Crystal & System & Functional & Result \\
\hline
Nb3WS4Se4 & sheet, +3% uniaxial strain in its plane, at right angles to a shortest lattice vector, other dimensions held & PET-OMat-S (machine-learned potential) & energy relative to the unstrained cell 7.561 meV/atom; uniaxial stress, positive in tension 2.429 N/m \\
cubic Cs$_2$AgSbBr$_6$ & (001) in-plane biaxial strain of -2% & r²SCAN & energy relative to the unstrained cell 4.810 meV/atom; mean in-plane stress, positive in tension -1.119 GPa \\